DFT-PBE run on Fe2PtNi (P2/m, monoclinic), ε_biax = +1.5% in the (001) plane, all other strains zero finished: density of electronic states g(E) within roughly 0.2 eV on either side of the Fermi level = 0.954 states/eV per atom, average v_F = 2.958 10⁵ m/s, near-E_F spin polarization = -63.29 %, largest single-site spin moment (m_max) = 2.847 Bohr magnetons, half-trace of the in-plane stress tensor (compression negative) = 6.187 GPa
MEAM (force field) run on MnFeCo (I4mm) finished: mean atomic volume = 11.6 A^3/atom
SCAN run on AuTe2I (Pmma, orthorhombic), (010) biaxial strain, ε = +1.5% (remark: doubtful) finished: density of electronic states g(E) within roughly 0.2 eV on either side of the Fermi level = 0.089 states/eV per atom
PET-MAD-S 1.6 (machine-learned potential) run on Y2Al3BN6 (Cm, monoclinic) finished: lowest optical phonon frequency at Γ (imaginary shown as negative) = -477.5 cm⁻¹
PET-MAD-S 1.6 (machine-learned potential) run on ordered GaP0.5Sb0.5 (R3m, rhombohedral) (remark: without LO-TO splitting) finished: highest optical phonon frequency at Γ = 344 cm⁻¹
r2SCAN+rVV10 run on AlBP2 (Amm2, orthorhombic) (remark: doubtful: it relaxed to a cell whose proportions differ from the given one's by over 8%) finished: calculated band gap E_g = 1.34 eV
DFT-PBEsol run on HfZrO3Se (Pmm2, orthorhombic) finished: E_form = -2.84 eV atom⁻¹
Stillinger-Weber (force field) run on Cd5HgSe5Te (P3m1, trigonal) finished: mean atomic volume = 28.7 A^3/atom
SevenNet-0 (machine-learned potential) run on KSrTiBiO6 (F-43m, cubic) (remark: without LO-TO splitting) finished: highest optical phonon frequency at Γ = 710 cm⁻¹
AM05 run on thorium dodecaboride (Fm-3m, cubic) finished: mean atomic volume = 8.3 A^3/atom
DFT-PBE run on Cu2NF (P-4m2, tetragonal), under uniaxial strain of +3.6% in the [110] direction finished: cell length a = 2.954 angstrom, c = 5.588 angstrom, density ρ = 5.465 g/cc, average nearest-neighbor distance = 1.963 angstrom, distance from nitrogen to the closest atom in its first coordination shell = 1.887 angstrom, distance from nitrogen to the furthest atom in its first coordination sphere = 1.887 angstrom
MS2 run on RuGe (Pm-3m, cubic) finished: mean atomic volume = 13.5 A^3/atom
PBEsol+SOC run on Pb3C2Ge (P3m1, trigonal) finished: density of electronic states g(E) within roughly 0.4 eV on either side of the Fermi level = 0.247 states/eV per atom
DFT-PBE run on MnFeCo6 (P4/mmm, tetragonal) finished: density of electronic states g(E) within roughly 0.2 eV on either side of the Fermi level = 1.454 states/eV per atom, near-E_F spin polarization = 39.13 %, largest single-site spin moment (m_max) = 2.176 Bohr magnetons
PBE+D3(BJ) run on ZrSSe (P-3m1, trigonal) (remark: doubtful) finished: mean atomic volume = 23.0 A^3/atom
PBE0@PBE run on ordered Sn0.25Ge0.5Si0.25O2 (Pmmm, orthorhombic), (001) biaxial strain, ε = +0.75% finished: calculated E_g (direct) = 3.701 eV
HSE06@PBE run on NaLiTaNbO6 (C2), -1.5% uniaxial strain along [001], other dimensions held finished: calculated band gap E_g = 5.84 eV
DFT-PBEsol run on TiSiC2 (P3m1), P3m1 order with 12% unlike pairs (remark: doubtful: it includes the strain energy of another functional's geometry) finished: E_form = -0.15 eV atom⁻¹
DFT (r2SCAN) run on MgSc2Al (Fm-3m, cubic) finished: lowest optical phonon frequency at Γ (imaginary shown as negative) = 217.6 cm⁻¹
PET-OMat-S (machine-learned potential) run on Ga3ScAl2N6 (P31m, trigonal), (0001) biaxial strain, ε = -0.5% finished: strain energy E_s = 0.689 meV atom⁻¹, half-trace of the in-plane stress tensor (compression negative) = -1.878 GPa
DFT-PBE run on ordered CuIn0.5Ga0.5O2 (P-3m1, trigonal) finished: E_form = -1.17 eV atom⁻¹
MACE-MPA-0 (machine-learned potential) run on FePb2TaO6 (C2/m, monoclinic) finished: mean atomic volume = 13.3 A^3/atom
DFT-PBEsol run on ordered W0.5Mo0.5Se1.5S0.5, 2D sheet finished: cell length a = 3.238 angstrom, lattice constant b = 5.606 angstrom, average nearest-neighbor distance = 2.458 angstrom, vertical height h between the lowest and highest atoms = 3.389 angstrom
PBE+D3(BJ)+SOC run on cubic strontium fluoride (Fm-3m, cubic), (110) biaxial strain, ε = -1% (remark: without LO-TO splitting) finished: highest optical phonon frequency at Γ = 304 cm⁻¹ [experiment: unstrained SrF2 (fluorite, Fm-3m): highest zone-centre phonon 383 cm⁻¹ (300 K)]